TlBBr3 (space group P21/c) was studied in r²SCAN+rVV10, where its mean Bader basin volume (Tl) equals 30.6 Å³, its mean Bader basin volume (B) equals 5.6 Å³ and its mean Bader basin volume (Br) equals 33.0 Å³.
Cu2TiAl (space group P63/mmc) was studied in DFT-r2SCAN, where its mean Bader basin volume (Cu) equals 17.9 Å³, its mean Bader basin volume (Ti) equals 10.8 Å³ and its mean Bader basin volume (Al) equals 8.9 Å³.
Within DFT-r2SCAN, orthorhombic Ru₄Dy₃Si₁₂ (space group Cmce, No. 64) is found to have a mean Bader basin volume (Dy) of 15.3 Å³, a mean Bader basin volume (Ru) of 18.8 Å³ and a mean Bader basin volume (Si) of 15.1 Å³.
Within DFT-r2SCAN, monoclinic NpRh₂K₂S₆ (space group C2/m, No. 12) is found to have a mean Bader basin volume (K) of 21.7 Å³, a mean Bader basin volume (Rh) of 14.1 Å³, a mean Bader basin volume (Np) of 18.7 Å³ and a mean Bader basin volume (S) of 26.2 Å³.
Within DFT-r2SCAN, hexagonal GaNi₄Y (space group P6̄m2, No. 187) is found to have a mean Bader basin volume (Y) of 14.6 Å³, a mean Bader basin volume (Ni) of 13.8 Å³ and a mean Bader basin volume (Ga) of 13.6 Å³.
Within DFT-r2SCAN, Ti5GaGe3 (space group P63/mcm) is found to have a mean Bader basin volume (Ti) of 11.2 Å³, a mean Bader basin volume (Ge) of 22.4 Å³ and a mean Bader basin volume (Ga) of 17.3 Å³.
C16H10BrN4O3Re (space group P-1) was studied in r²SCAN+rVV10, where its mean Bader basin volume (Re) equals 14.2 Å³, its mean Bader basin volume (C) equals 10.4 Å³, its mean Bader basin volume (O) equals 19.6 Å³, its mean Bader basin volume (N) equals 12.5 Å³, its mean Bader basin volume (H) equals 6.7 Å³ and its mean Bader basin volume (Br) equals 36.5 Å³.
Within DFT-r2SCAN, tetragonal Sn₄RuCa (space group I4/mcm, No. 140) is found to have a mean Bader basin volume (Ca) of 14.5 Å³, a mean Bader basin volume (Ru) of 20.8 Å³ and a mean Bader basin volume (Sn) of 27.8 Å³.
Within DFT-r2SCAN, ScHf3Zr2 (space group P-62m) is found to have a mean Bader basin volume (Sc) of 13.1 Å³, a mean Bader basin volume (Hf) of 25.9 Å³ and a mean Bader basin volume (Zr) of 23.3 Å³.
Within r²SCAN+rVV10, Ba2GaTiS5 (space group Cmc21) is found to have a mean Bader basin volume (Ba) of 25.3 Å³, a mean Bader basin volume (Ga) of 12.6 Å³, a mean Bader basin volume (Ti) of 10.7 Å³ and a mean Bader basin volume (S) of 28.9 Å³.
Within DFT-r2SCAN, rhombohedral AgRh₂B (space group R3̄m, No. 166) is found to have a mean Bader basin volume (Rh) of 14.9 Å³, a mean Bader basin volume (Ag) of 16.3 Å³ and a mean Bader basin volume (B) of 5.9 Å³.
tetragonal AuNb₃Ta₂ (space group P4/mmm, No. 123) was studied in DFT-r2SCAN, where its mean Bader basin volume (Ta) equals 18.2 Å³, its mean Bader basin volume (Nb) equals 16.4 Å³ and its mean Bader basin volume (Au) equals 21.9 Å³.